Simulation summary

1. La3Pd2 in I4/mmm, #139: PBEsol+DMFT maximum PM-phase persistent d-shell moment 0.000 μ_B, largest instantaneous d-electron local moment 0.752 μ_B, quasiparticle mass renormalisation 1.005